Simulation summary

With r2SCAN + T-matrix and Boltzmann transport, we obtain for the Pt_Si defect in 4H-silicon carbide (4H phase, Si h site, -1 charge state with 3 unpaired electrons, 1×10²⁰ defects per cm³, without scattering by free carriers, at 300 K in the relaxation time approximation) (remark: this method missed its lab check on dopants that give free carriers; the defect's scattering is probably a little low; leaves out scattering by the defect's spin or reorientation) a frequency below which phonons carry 50% of the heat of 5.9 THz and a cutoff phonon mean free path for 50% accumulation of κ_lat of 110 nm.